{"compound": "2Ga+1Al-backed N dangling-bond trap near Si3N4 on polar-face Al0.25Ga0.75N", "system": "1.0 Å into the Al0.25Ga0.75N from interface 2, the N face, (000-1), of Al0.25Ga0.75N against Si3N4, total charge 0, reaction: N-H + H′2 → N-H′ + HH′", "method": "HISS", "remark": "one path at one site in one model; an end point may not be fully relaxed; more than one step, with one saddle converged; not checked against measurements", "TS energy vs. isolated neutral passivated site + H2(g) [eV]": 2.49}
{"compound": "a Si dangling bond (backed by three N) near the interface of Si3N4 on the polar faces of GaN", "system": "5.1 Å into the amorphous Si3N4 from interface 2, the N face, (000-1), of GaN against Si3N4, total charge 0, reaction: Si-H + H′2 → Si-H′ + HH′", "method": "HISS", "remark": "one path at one site in one model; a route with other bond changes is lower; not checked against measurements", "TS energy vs. isolated neutral passivated site + H2(g) [eV]": 3.46}